When an O atom (bonded to 2 In, 1 Ga and 1 Zn; 2.77 Å from the defect) at an O vacancy holding one H (charge -1; as H on metal; the missing O was bonded to 1 In, 1 Ga and 2 Zn; nearest metals Zn at 1.6 Å, In at 2.0 Å, In at 2.2 Å, Zn at 2.3 Å and Ga at 3.0 Å) in a-In–Ga–Zn–O with cation ratio In:Ga:Zn = 4:2:3 is calculated with DFT (r2SCAN) (remark: such values missed their lab check; a learned potential made the glass; it may ionize in a larger cell; metals trap two of the electrons, and in HSE06 such forms are almost never as stable as charge +1), the quadrupole coupling C_Q of ¹⁷O is 1.90 MHz and the field-gradient asymmetry η is 0.63.